First-principles data

Calculations on a platinum-on-gold substitution (PtAu) in orthorhombic Au2CuSn3 (Cmcm) (12.5% Pt) with GGA-PBEsol yield an average DOS within approximately ±0.4 eV of the Fermi level of 0.367 states/eV per atom.